Relaxed structures from a DFT study of these cases:
- an O vacancy with added H near the interface of amorphous ZrO2 on amorphous Al2O3
- an O vacancy near the interface of amorphous ZrO2 on amorphous Al2O3

They can include metastable forms and reference structures, such as a clean host or a free molecule. Learned potentials proposed many of the starting structures, and made any amorphous part.

A periodic cell (Al52HO157Zr40, charge +3), relaxed in r2SCAN:
250
Lattice="11 0 0 0 11 0 0 0 23.5601" pbc="T T T"
Al 3.233 7.126 0.037
O 0.662 4.506 0.117
Zr 10.965 6.561 0.109
Zr 1.067 9.46 0.348
Zr 4.559 2.302 0.432
O 9.577 3.09 0.512
O 3.681 5.394 0.502
O 2.27 0.148 0.565
O 7.028 7.22 0.581
Zr 8.084 1.791 0.809
O 10.047 8.301 0.98
Zr 7.985 8.917 1.003
Zr 4.441 9.994 1.012
O 1.595 7.518 1.277
O 4.314 7.767 1.384
O 8.553 10.938 1.444
O 0.813 1.937 1.633
O 7.402 4.94 1.59
O 6.276 9.823 1.716
Zr 5.315 5.817 1.848
O 4.298 1.095 1.994
O 4.965 3.7 2.034
Zr 10.974 3.791 2.126
O 10.179 5.867 2.076
O 0.75 9.77 2.376
O 6.929 1.61 2.602
Zr 2.079 0.61 2.725
O 3.32 9.866 2.706
Zr 10.574 8.05 2.978
O 1.6 4.277 3.051
O 8.493 8.889 3.065
Zr 2.905 7.928 3.201
O 3.881 6.145 3.338
Zr 8.27 5.309 3.364
O 6.61 6.652 3.404
Zr 7.439 10.765 3.409
Zr 5.184 2.403 3.581
O 9.501 3.606 3.589
O 1.175 7.005 3.968
O 9.081 0.76 4.146
O 3.264 1.679 4.077
O 6.952 3.907 4.252
O 0.978 0.776 4.425
O 9.397 6.916 4.382
O 6.051 9.534 4.384
Zr 2.661 4.94 4.545
O 4.418 3.934 4.743
Zr 7.471 7.91 4.827
O 10.881 8.974 4.889
Zr 8.371 2.499 5.024
O 3.381 8.351 5.117
O 6.509 1.46 5.191
Zr 10.405 10.846 5.445
O 8.425 9.715 5.584
O 1.794 3.388 5.689
O 7.556 5.957 5.742
Zr 2.372 1.419 5.921
Zr 0.091 7.125 5.867
Zr 5.83 4.764 6.033
Zr 4.783 9.43 6.023
O 4.191 0.403 6.149
O 1.739 5.868 6.188
O 10.026 1.882 6.307
O 10.298 5.258 6.459
O 4.297 5.995 6.546
O 6.497 8.258 6.587
O 1.346 10.852 6.675
O 7.825 3.471 6.765
O 4.964 3.29 7.235
Zr 5.797 1.381 7.322
Zr 0.842 4.135 7.305
O 1.092 8.084 7.378
Zr 8.504 5.285 7.505
Zr 7.857 9.579 7.519
O 9.961 10.424 7.521
O 9.179 7.526 7.642
O 7.792 0.73 7.672
Zr 2.959 6.925 7.668
O 5.852 10.284 7.783
O 3.725 8.803 7.925
O 1.649 2.302 8.006
O 6.489 5.337 8.099
Zr 9.51 1.541 8.253
Zr 0.796 9.924 8.311
O 10.156 3.57 8.499
O 4.06 0.984 8.673
O 1.477 5.58 8.657
O 6.257 2.358 9.15
Zr 5.297 4.147 9.156
Zr 4.424 10.085 9.403
O 8.943 5.594 9.516
O 8.462 9.281 9.562
O 10.754 0.585 9.659
O 3.733 6.486 9.662
Zr 9.619 7.555 9.656
O 2.216 10.538 9.706
Zr 2.618 1.923 9.775
O 3.372 3.793 9.767
O 0.302 8.617 9.923
O 8.797 2.216 10.256
O 6.161 10.829 10.329
O 5.822 8.283 10.425
Zr 9.868 3.98 10.516
Zr 2.052 5.517 10.605
O 0.998 3.689 10.739
Zr 6.295 1.712 11.086
O 6.041 3.897 11.074
Zr 7.245 9.374 11.202
O 4.269 1.449 11.257
O 10.813 5.922 11.271
O 3.748 9.337 11.257
Zr 1.695 9.315 11.375
Zr 9.939 0.811 11.507
O 2.095 7.402 11.574
Zr 4.363 7.368 11.581
O 8.649 7.646 11.555
O 1.871 1.504 11.843
O 7.975 0.44 12.04
O 8.542 4.679 12.128
O 3.522 5.457 12.147
O 10.417 2.578 12.332
Al 9.426 6.24 12.273
O 0.003 10.19 12.264
Al 1.123 2.983 12.391
Al 6.727 4.699 12.43
O 6.184 6.41 12.406
Al 3.352 0.877 12.707
O 6.421 2.179 13.126
O 7.066 8.999 13.277
O 2.264 10.308 13.32
O 4.795 10.95 13.425
Al 7.276 7.256 13.486
O 1.64 4.157 13.583
Al 7.929 1.288 13.737
O 4 8.015 13.729
Al 3.004 5.367 13.804
O 8.849 6.444 13.922
Al 0.497 10.678 13.943
O 9.662 0.455 13.98
O 3.507 1.921 14.168
O 6.871 4.544 14.206
Al 3.784 9.781 14.309
Al 5.307 1.467 14.383
O 8.745 2.738 14.487
H 10.603 8.611 14.497
Al 8.638 4.545 14.579
O 4.483 5.499 14.747
O 6.888 0.474 14.938
O 0.865 1.219 14.874
Al 6.718 9.726 14.876
Al 10.169 1.821 15.026
O 0.159 9.198 15.031
O 6.614 7.22 15.137
O 10.388 4.461 15.249
O 2.047 6.048 15.183
Al 4.805 7.315 15.172
Al 1.129 4.523 15.347
Al 5.623 4.401 15.456
O 5.136 9.302 15.569
Al 2.501 1.522 15.735
O 3.233 10.809 15.727
O 5.331 2.674 15.793
O 8.131 9.217 15.886
O 2.09 3.31 16.123
O 8.281 5.34 16.243
Al 8.051 7.368 16.259
O 9.841 7.235 16.529
O 9.592 1.25 16.578
Al 0.045 8.484 16.742
Al 8.956 10.528 16.735
Al 10.063 5.45 16.779
O 4.111 7.224 16.812
Al 2.404 6.354 16.966
Al 4.267 10.273 17.13
O 5.801 4.934 17.173
O 0.76 5.428 17.269
O 1.555 7.903 17.397
Al 5.521 2.279 17.53
O 2.696 1.549 17.611
O 10.338 9.857 17.609
O 7.23 2.923 17.72
Al 7.499 4.751 17.727
O 5.349 0.583 17.78
O 7.19 7.213 17.791
Al 8.552 1.802 17.881
Al 2.508 3.327 17.884
O 7.917 0.146 17.985
Al 5.422 7.572 18.012
O 3.118 5.107 18.053
O 9.635 4.503 18.242
O 5.333 9.264 18.217
O 2.841 10.088 18.243
O 4.392 3.136 18.646
Al 4.79 4.94 18.694
Al 2.066 8.709 18.89
Al 6.552 10.412 18.877
O 1.125 3.465 19.028
Al 2.668 0.568 19.235
Al 0.219 4.962 19.173
Al 10.636 10.455 19.327
O 9.186 2.175 19.431
O 7.605 5.222 19.409
O 5.115 6.561 19.38
O 0.831 0.694 19.506
Al 7.878 7.139 19.525
O 9.588 7.114 19.65
O 7.446 9.022 19.681
O 0.577 9.053 19.753
Al 8.817 3.963 19.912
O 1.062 6.3 20.018
O 2.953 7.979 20.176
O 6.598 0.531 20.349
O 2.69 1.998 20.347
Al 0.927 2.276 20.338
O 5.284 4.443 20.484
O 9.429 10.844 20.525
Al 3.893 3.221 20.586
Al 10.936 7.613 20.552
O 3.701 10.662 20.637
Al 8.21 1.326 20.748
O 10.32 4.325 20.771
Al 2.614 6.342 20.961
O 7.816 3.104 21.13
Al 5.628 6.112 21.197
O 7.105 7.094 21.187
O 2.863 4.541 21.274
Al 7.104 8.836 21.387
Al 3.868 8.939 21.378
Al 5.149 0.362 21.463
O 4.959 2.278 21.641
O 5.53 9.444 21.807
Al 6.307 3.496 21.864
O 4.224 6.972 21.927
O 0.38 2.377 22.046
O 0.037 8.095 22.259
Al 9.492 10.625 22.271
O 8.431 1.007 22.498
Al 10.306 3.84 22.552
O 6.314 5.112 22.608
O 1.863 6.353 22.611
O 8.329 9.322 22.559
O 9.336 5.499 22.925
O 3.013 8.935 23.027
O 0.017 10.957 23.045
Al 2.412 4.55 23.068
O 4.978 0.416 23.233
O 2.679 2.777 23.386
Al 1.208 1.517 23.457
O 6.521 2.715 23.517
Al 7.689 5.697 23.539

A periodic cell (Al52HO157Zr40, charge +3), relaxed in r2SCAN:
250
Lattice="11 0 0 0 11 0 0 0 23.5601" pbc="T T T"
Al 3.221 7.118 0.017
O 0.656 4.494 0.113
Zr 10.958 6.546 0.104
Zr 1.058 9.443 0.337
Zr 4.556 2.306 0.42
O 9.574 3.076 0.51
O 3.671 5.388 0.491
O 2.269 0.133 0.562
O 7.008 7.213 0.592
Zr 8.073 1.782 0.802
O 10.033 8.289 0.983
Zr 7.971 8.914 1.003
Zr 4.431 9.991 0.989
O 1.591 7.496 1.265
O 4.297 7.77 1.366
O 8.537 10.932 1.451
O 0.813 1.924 1.63
O 7.396 4.935 1.581
O 6.261 9.823 1.711
Zr 5.298 5.827 1.834
O 4.279 1.112 1.988
O 4.96 3.714 2.026
Zr 10.958 3.773 2.114
O 10.171 5.854 2.074
O 0.775 9.727 2.384
O 6.908 1.611 2.592
Zr 2.096 0.611 2.717
O 3.338 9.872 2.706
O 1.588 4.26 3.036
Zr 10.556 8.032 2.972
O 8.476 8.879 3.062
Zr 2.874 7.939 3.175
O 3.849 6.158 3.319
Zr 8.253 5.292 3.351
O 6.588 6.633 3.41
Zr 7.414 10.767 3.408
Zr 5.181 2.435 3.574
O 9.487 3.593 3.582
O 1.157 6.976 3.967
O 9.075 0.751 4.134
O 3.268 1.704 4.077
O 6.937 3.896 4.258
O 0.987 0.77 4.417
O 9.374 6.899 4.377
O 6.033 9.519 4.377
Zr 2.615 4.963 4.523
O 4.401 3.991 4.737
Zr 7.454 7.902 4.814
O 10.867 8.96 4.881
Zr 8.367 2.49 5.023
O 3.357 8.332 5.104
O 6.513 1.434 5.169
Zr 10.401 10.842 5.424
O 8.409 9.707 5.569
O 1.786 3.395 5.681
O 7.53 5.952 5.758
Zr 2.376 1.426 5.911
Zr 0.06 7.115 5.86
Zr 5.799 4.787 6.045
Zr 4.755 9.404 6.011
O 4.187 0.384 6.127
O 1.725 5.877 6.207
O 10.024 1.857 6.304
O 10.287 5.233 6.44
O 6.472 8.244 6.574
O 4.288 5.993 6.698
O 1.36 10.847 6.66
O 7.83 3.46 6.763
O 4.993 3.256 7.201
Zr 5.8 1.344 7.282
Zr 0.832 4.126 7.302
O 1.032 8.083 7.388
Zr 8.504 5.275 7.491
Zr 7.844 9.555 7.497
O 9.967 10.405 7.5
O 7.789 0.697 7.637
O 9.168 7.532 7.589
Zr 2.885 6.95 7.718
O 5.834 10.262 7.783
O 3.665 8.835 7.919
O 1.661 2.304 8.001
O 6.511 5.309 8.148
Zr 9.495 1.509 8.254
Zr 0.799 9.949 8.292
O 10.157 3.526 8.49
O 4.062 1.01 8.648
O 1.425 5.558 8.689
O 6.291 2.286 9.134
Zr 5.346 4.054 9.135
Zr 4.403 10.118 9.387
O 9.057 5.62 9.473
O 8.468 9.265 9.53
Zr 9.667 7.578 9.596
O 10.712 0.533 9.669
O 3.4 3.874 9.748
O 2.208 10.622 9.689
Zr 2.627 1.976 9.779
O 3.462 6.724 9.806
O 0.398 8.592 9.94
O 8.782 2.201 10.255
O 6.149 10.774 10.342
Zr 9.887 3.95 10.504
O 5.844 8.222 10.473
Zr 1.99 5.493 10.648
O 1.05 3.617 10.718
Zr 6.314 1.665 11.088
O 6.029 3.854 11.07
O 4.272 1.448 11.218
O 3.701 9.301 11.212
Zr 7.275 9.328 11.207
O 10.882 5.826 11.336
Zr 1.661 9.492 11.36
Zr 9.902 0.82 11.542
O 8.735 7.641 11.486
Zr 4.391 7.385 11.644
O 1.884 1.478 11.816
O 1.911 7.487 11.933
O 7.948 0.407 12.037
O 8.526 4.681 12.004
O 3.467 5.504 12.165
Al 9.436 6.219 12.241
O 10.405 2.609 12.301
O 0.02 10.257 12.276
Al 1.122 2.934 12.414
Al 6.749 4.661 12.41
O 6.192 6.378 12.413
Al 3.372 0.892 12.694
H 1.729 7.36 12.876
O 6.437 2.186 13.113
O 7.086 8.942 13.279
O 2.3 10.333 13.305
O 4.815 10.964 13.383
Al 7.268 7.195 13.537
O 1.639 4.121 13.585
O 4.033 8.033 13.714
Al 7.929 1.298 13.754
Al 3.05 5.231 13.839
O 9.64 0.517 13.927
O 8.838 6.367 13.881
Al 0.485 10.63 14.022
O 3.538 1.97 14.119
O 6.895 4.541 14.191
Al 3.807 9.81 14.297
Al 5.316 1.467 14.377
O 8.735 2.756 14.501
Al 8.649 4.552 14.619
O 4.526 5.486 14.738
O 0.882 1.302 14.794
O 6.875 0.468 14.922
Al 6.742 9.715 14.874
Al 10.181 1.845 15.008
O 2.092 6.042 15.143
O 0.238 9.373 15.144
O 6.627 7.201 15.179
Al 4.815 7.321 15.176
O 10.394 4.447 15.257
Al 1.131 4.543 15.388
Al 5.665 4.397 15.46
O 5.144 9.295 15.544
Al 2.511 1.558 15.705
O 3.32 10.891 15.698
O 5.354 2.672 15.786
O 8.12 9.222 15.91
O 2.169 3.345 16.099
O 8.292 5.338 16.257
Al 8.084 7.402 16.296
O 9.629 1.235 16.561
O 9.858 7.238 16.55
Al 0.084 8.53 16.621
Al 9.031 10.496 16.738
Al 10.079 5.472 16.784
O 4.127 7.218 16.809
Al 2.416 6.364 16.954
Al 4.287 10.296 17.122
O 5.81 4.928 17.178
O 0.797 5.391 17.2
O 1.547 7.878 17.397
Al 5.545 2.289 17.526
O 2.673 1.557 17.597
O 7.258 2.93 17.712
Al 7.505 4.769 17.739
O 10.326 9.794 17.681
O 5.364 0.598 17.793
O 7.205 7.196 17.812
Al 8.573 1.788 17.858
Al 2.522 3.337 17.876
O 7.941 0.138 17.96
Al 5.436 7.576 18.012
O 3.122 5.123 18.066
O 5.358 9.271 18.186
O 2.851 10.085 18.215
O 9.666 4.539 18.262
O 4.394 3.137 18.633
Al 4.793 4.944 18.692
Al 2.063 8.703 18.864
Al 6.575 10.416 18.86
O 1.137 3.466 19.026
Al 2.658 0.565 19.208
Al 0.225 4.951 19.197
Al 10.643 10.428 19.339
O 9.19 2.177 19.418
O 7.615 5.216 19.426
O 5.132 6.561 19.38
O 0.827 0.688 19.498
Al 7.884 7.14 19.547
O 9.583 7.126 19.715
O 7.436 9.02 19.689
O 0.624 9.064 19.808
Al 8.826 3.957 19.91
O 1.062 6.298 20.012
O 2.972 7.966 20.143
O 6.607 0.525 20.345
O 2.695 1.987 20.336
Al 0.931 2.265 20.329
O 5.287 4.437 20.475
O 9.435 10.844 20.534
Al 3.895 3.213 20.57
Al 10.956 7.623 20.564
O 3.704 10.655 20.62
Al 8.219 1.32 20.739
O 10.329 4.313 20.778
Al 2.621 6.336 20.94
O 7.829 3.099 21.134
Al 5.626 6.109 21.192
O 7.098 7.095 21.206
O 2.866 4.533 21.262
Al 5.147 0.359 21.449
Al 7.092 8.839 21.391
Al 3.86 8.937 21.356
O 4.962 2.274 21.63
O 5.518 9.44 21.82
Al 6.311 3.492 21.852
O 4.216 6.964 21.919
O 0.379 2.361 22.041
O 0.046 8.098 22.279
Al 9.487 10.62 22.275
O 8.422 1.001 22.498
Al 10.303 3.823 22.548
O 6.303 5.105 22.604
O 1.854 6.339 22.592
O 8.321 9.319 22.565
O 9.328 5.49 22.926
O 2.995 8.927 23.008
Al 2.405 4.543 23.051
O 0.005 10.952 23.062
O 4.972 0.422 23.225
O 2.674 2.77 23.377
Al 1.206 1.504 23.452
O 6.517 2.716 23.511
Al 7.678 5.698 23.528

A periodic cell (Al52HO157Zr40, charge +3), relaxed in r2SCAN:
250
Lattice="11 0 0 0 11 0 0 0 23.5601" pbc="T T T"
Al 7.684 5.698 -0.001
O 0.667 4.496 0.149
Zr 10.966 6.553 0.147
Al 3.221 7.129 0.057
Zr 4.56 2.293 0.435
Zr 1.058 9.456 0.361
O 3.681 5.395 0.509
O 2.268 0.14 0.579
O 9.577 3.073 0.553
O 7.026 7.224 0.589
Zr 8.076 1.78 0.819
O 10.043 8.287 1.01
Zr 7.991 8.919 1.011
Zr 4.439 9.99 1.022
O 1.608 7.514 1.284
O 4.314 7.769 1.391
O 8.559 10.933 1.442
O 0.826 1.939 1.65
O 7.394 4.941 1.606
O 6.278 9.828 1.719
Zr 5.304 5.817 1.867
O 4.298 1.089 1.997
O 4.962 3.694 2.031
O 10.192 5.857 2.103
Zr 10.988 3.788 2.17
O 0.752 9.755 2.4
O 6.921 1.6 2.597
Zr 2.08 0.603 2.74
O 3.325 9.865 2.724
Zr 10.571 8.039 3.014
O 1.599 4.275 3.107
O 8.479 8.888 3.078
Zr 2.887 7.929 3.218
O 3.867 6.148 3.345
Zr 8.26 5.295 3.385
O 6.595 6.637 3.426
Zr 7.43 10.76 3.427
Zr 5.179 2.401 3.58
O 9.501 3.599 3.609
O 1.167 7.015 3.984
O 3.258 1.679 4.082
O 9.085 0.747 4.151
O 6.951 3.888 4.261
O 0.979 0.771 4.444
O 9.376 6.908 4.397
O 6.047 9.511 4.39
Zr 2.666 4.964 4.593
O 4.421 3.937 4.729
Zr 7.463 7.902 4.842
O 10.859 8.957 4.925
Zr 8.38 2.485 5.034
O 3.371 8.334 5.142
O 6.522 1.423 5.172
Zr 10.406 10.837 5.462
O 8.416 9.71 5.595
O 1.843 3.387 5.735
O 7.55 5.937 5.754
Zr 2.376 1.403 5.934
Zr 0.023 7.116 5.936
Zr 5.816 4.766 6.032
Zr 4.777 9.42 6.028
O 4.196 0.389 6.115
O 1.686 5.872 6.21
O 10.02 1.871 6.323
O 10.269 5.173 6.417
O 4.247 5.973 6.514
O 6.504 8.248 6.611
O 1.344 10.84 6.692
O 7.794 3.434 6.775
O 4.956 3.272 7.215
Zr 5.799 1.379 7.288
Zr 0.816 4.119 7.312
O 1.098 8.102 7.385
Zr 8.502 5.237 7.51
Zr 7.842 9.598 7.527
O 9.954 10.416 7.533
O 9.299 7.432 7.601
O 7.792 0.723 7.678
Zr 2.931 6.95 7.652
O 5.843 10.295 7.769
O 3.731 8.815 7.924
O 1.571 2.27 8.025
O 6.466 5.318 8.094
Zr 9.51 1.528 8.279
Zr 0.787 9.931 8.34
O 10.12 3.562 8.512
O 4.026 0.988 8.614
O 1.402 5.598 8.658
O 6.25 2.319 9.133
Zr 5.3 4.102 9.149
Zr 4.415 10.117 9.396
O 8.906 5.567 9.525
O 8.461 9.192 9.525
O 3.66 6.543 9.637
O 10.72 0.548 9.688
O 3.354 3.804 9.703
Zr 9.65 7.499 9.656
O 2.207 10.547 9.725
Zr 2.608 1.926 9.756
O 0.328 8.58 9.938
O 8.777 2.202 10.286
O 6.192 10.787 10.303
O 5.851 8.233 10.436
Zr 9.847 3.962 10.538
Zr 2.017 5.541 10.577
O 0.987 3.705 10.748
Zr 6.334 1.672 11.069
O 6.061 3.863 11.06
O 4.29 1.397 11.185
O 3.749 9.3 11.216
Zr 7.27 9.33 11.202
O 10.791 5.934 11.261
Zr 1.702 9.288 11.401
Zr 9.954 0.785 11.565
Zr 4.383 7.35 11.554
O 8.659 7.63 11.556
O 2.092 7.362 11.671
O 1.9 1.528 11.802
O 7.978 0.396 12.044
O 3.589 5.389 12.036
O 8.544 4.666 12.143
Al 9.424 6.239 12.301
O 0.05 10.209 12.28
O 10.424 2.578 12.351
Al 1.129 2.971 12.388
Al 6.73 4.656 12.433
O 6.178 6.369 12.421
Al 3.37 0.871 12.657
O 6.433 2.169 13.106
O 7.056 8.96 13.279
O 2.319 10.328 13.288
O 4.826 10.954 13.375
Al 7.261 7.22 13.507
O 1.657 4.178 13.562
Al 7.927 1.263 13.744
Al 3.072 5.289 13.66
O 4.032 8.015 13.695
O 8.825 6.403 13.946
O 9.653 0.455 13.976
Al 0.518 10.585 14.025
O 3.534 1.967 14.079
O 6.844 4.529 14.223
Al 3.813 9.802 14.274
Al 5.305 1.453 14.359
O 8.712 2.718 14.489
Al 8.625 4.516 14.596
H 1.504 7.018 14.59
O 0.89 1.281 14.824
O 4.406 5.468 14.765
O 6.87 0.459 14.936
O 2.043 6.266 14.891
Al 6.728 9.71 14.871
Al 10.18 1.834 14.995
O 0.383 9.247 15.109
O 10.391 4.388 15.221
O 6.609 7.181 15.163
Al 4.805 7.323 15.152
Al 1.134 4.538 15.317
Al 5.576 4.372 15.443
O 5.132 9.28 15.544
Al 2.532 1.584 15.677
O 3.348 10.916 15.685
O 5.308 2.648 15.789
O 8.122 9.206 15.896
O 2.248 3.415 16.057
Al 8.101 7.368 16.248
O 8.328 5.299 16.269
O 9.602 1.253 16.56
O 9.872 7.228 16.571
Al 0.073 8.541 16.642
Al 8.982 10.519 16.721
Al 10.13 5.452 16.786
O 4.097 7.218 16.794
O 0.904 5.44 16.907
Al 2.432 6.411 17.059
Al 4.286 10.299 17.106
O 5.733 4.949 17.151
Al 5.511 2.294 17.53
O 1.528 7.891 17.457
O 2.628 1.6 17.579
O 10.311 9.832 17.645
O 7.221 2.965 17.695
Al 7.415 4.822 17.692
O 5.322 0.608 17.827
Al 8.527 1.806 17.833
O 7.208 7.165 17.777
O 7.897 0.155 17.944
Al 2.494 3.378 17.871
Al 5.443 7.574 17.988
O 3.087 5.163 18.142
O 5.356 9.268 18.161
O 2.844 10.107 18.2
O 9.808 4.626 18.323
O 4.369 3.162 18.629
Al 4.772 4.959 18.718
Al 2.059 8.752 18.903
Al 6.553 10.418 18.865
O 1.142 3.525 19.077
Al 2.662 0.591 19.184
Al 10.626 10.466 19.318
O 9.165 2.197 19.384
Al 0.175 4.941 19.446
O 7.623 5.216 19.374
O 5.14 6.58 19.369
O 0.824 0.712 19.482
Al 7.885 7.146 19.53
O 7.435 9.02 19.665
O 9.574 7.144 19.78
O 0.597 9.1 19.807
Al 8.792 3.951 19.889
O 1.045 6.325 20.073
O 2.956 7.981 20.164
O 6.598 0.523 20.346
O 2.703 1.99 20.331
Al 0.95 2.262 20.348
O 5.269 4.459 20.483
O 9.428 10.871 20.523
Al 3.885 3.228 20.588
Al 10.945 7.674 20.607
O 3.695 10.656 20.615
Al 8.202 1.332 20.73
O 10.253 4.294 20.855
Al 2.623 6.353 20.983
O 7.78 3.096 21.091
Al 5.628 6.123 21.209
O 7.098 7.099 21.184
O 2.849 4.54 21.283
Al 7.106 8.844 21.38
Al 3.86 8.945 21.376
Al 5.139 0.359 21.452
O 4.954 2.281 21.634
O 5.527 9.441 21.794
Al 6.301 3.494 21.87
O 4.213 6.968 21.927
O 0.395 2.378 22.055
O 0.068 8.124 22.314
Al 9.489 10.648 22.275
O 8.432 1.033 22.49
Al 10.301 3.818 22.619
O 6.323 5.112 22.603
O 1.857 6.345 22.626
O 8.331 9.335 22.557
O 9.339 5.495 22.971
O 3.01 8.933 23.029
Al 2.412 4.547 23.084
O 0.011 10.966 23.061
O 4.963 0.408 23.225
O 2.683 2.773 23.391
Al 1.212 1.511 23.475
O 6.519 2.714 23.515
